Task: estimate the HSE06 hybrid DFT result for a pair made of a substitutional Pt atom and a substitutional As atom in Si (charge 0, spin 1/2, about Cs symmetry, nucleus: Pt with 3 Si at 2.31 to 2.33 Å and 1 As at 2.43 Å, part of the defect and with the most spin).
Answer: Voronoi spin population of the atom 0.242 electrons, net s-electron spin within the atom's projector augmented-wave sphere -0.001 electrons, N_p↑ − N_p↓ in the atom's PAW sphere 0.028 electrons and N_d↑ − N_d↓ in the atom's PAW sphere 0.074 electrons

Task: estimate the r2SCAN on HSE06 geometries result for C on Si's site next to interstitial H in 4H-SiC in P63mc (4H polytype, charge 0, spin 1/2, on the hexagonal site of Si, about Cs symmetry, nucleus: C with 3 C at 1.57 Å and 1 H at 1.65 Å, part of the defect and with the most spin).
Answer: Voronoi spin population of the atom 0.529 electrons

Q: What does DD-PBE0 on HSE06 geometries give for C on O's site next to Sn on Si's site in α-quartz SiO2 in P3221 (charge +1, spin 1/2, about C1 symmetry, nucleus: Sn with 2 O at 1.97 to 2.30 Å, part of the defect, 3.03 Å from the atom with the most spin) (remark: this charge is never the stable one)?
A: The Voronoi spin population of the atom is 0.017 electrons.

Q: What does DD-PBE0 on HSE06 geometries give for La on Hf's site next to interstitial H in monoclinic HfO2 in P21/c (charge -1, spin 1/2, about C1 symmetry, nucleus: Hf with 7 O at 2.04 to 2.24 Å, 5.64 Å from the atom with the most spin) (remark: this charge is never the stable one)?
A: The Voronoi spin population of the atom is 0.008 electrons.